First-principles data

Task: estimate the the relaxation of a second structure type (r2SCAN) result for hexagonal PtLaP (P6<sub>3</sub>/mmc).
Answer: calculated Kohn–Sham gap change on transformation to the half-Heusler phase 0.00 eV and relative change in volume on going to the half-Heusler phase 10.4 %